We ran HSE on Al4As4BSb in #119 and found that its theoretical energy gap is 1.03 eV. We ran BEEF-vdW on Pt3TeS5 in Cm (+3% uniaxial strain along [010]) (remark: doubtful: it relaxed to a cell whose proportions differ from the given one's by over 8%) and found that its ΔE vs. the undeformed cell is 7.243 meV/atom and its uniaxial stress (+ tensile, − compressive) is 3.477 GPa.